{"formula": "monoclinic Ca2Pd3Sb2 (calcium palladium antimonide)", "sg": "C2/m, #12", "case": "(100) surface plane, 9.9 Å slab", "xc": "PET-MAD-S 1.6 (machine-learned potential)", "surface energy σ [J/m²]": 0.8}
{"formula": "cubic LaAuSn intermetallic", "sg": "F-43m, #216", "case": "(110) surface plane, 12.2 Å slab", "xc": "DFT (PBEsol)", "surface energy σ [J/m²]": 1.2}
{"formula": "tetragonal Hf5NbFe4 intermetallic", "sg": "P4/mmm, #123", "case": "(110) surface plane, 4.4 Å slab", "xc": "DFT (r2SCAN)", "surface energy σ [J/m²]": 2.2}
{"formula": "tetragonal CoGa3 intermetallic", "sg": "P42/mnm, #136", "case": "(100) surface plane, 6.2 Å slab", "xc": "MS2", "remark": "doubtful: it includes the strain energy of another functional's geometry", "surface energy σ [J/m²]": 1.8}
{"formula": "cubic MoCr intermetallic", "sg": "Pm-3m, #221", "case": "(110) surface plane, 12.7 Å slab", "xc": "MACE-MPA-0 (machine-learned potential)", "surface energy σ [J/m²]": 2.7}
{"formula": "hexagonal FrZnAs (francium zinc arsenide)", "sg": "P-6m2, #187", "case": "(11-20) surface plane, 4.2 Å slab", "xc": "hybrid DFT (HSE06)", "surface energy σ [J/m²]": 0.2}
{"formula": "monoclinic CsRbBi2S4 (cesium rubidium bismuth sulfide)", "sg": "C2, #5", "case": "(100) surface plane, 19.6 Å slab", "xc": "DFT (r2SCAN)", "surface energy σ [J/m²]": 0.2}
{"formula": "RbHS", "sg": "R3m", "case": "(11-20) surface, 12.9 Å film", "xc": "hybrid DFT (HSE06)", "surface energy σ [J/m²]": 0.2}
{"formula": "tetragonal Zr3Pd2In intermetallic", "sg": "P4/mmm, #123", "case": "(110) surface plane, 8.9 Å slab", "xc": "MACE-MPA-0 (machine-learned potential)", "surface energy σ [J/m²]": 1.3}
{"formula": "tetragonal Y3AgZn2 intermetallic", "sg": "P4/mmm, #123", "case": "(110) surface plane, 10.0 Å slab", "xc": "hybrid DFT (HSE06)", "remark": "doubtful: it includes the strain energy of another functional's geometry", "surface energy σ [J/m²]": 1.1}
{"formula": "monoclinic LaRuSi2 (lanthanum ruthenium silicide)", "sg": "P21/m, #11", "case": "(010) surface plane, 6.1 Å slab", "xc": "DFT (r2SCAN)", "surface energy σ [J/m²]": 1.5}
{"formula": "TiTa2NbMo4", "sg": "R-3m", "case": "(11-20) surface, 11.3 Å film", "xc": "DFT-LDA", "remark": "doubtful: it includes the strain energy of another functional's geometry", "surface energy σ [J/m²]": 3.0}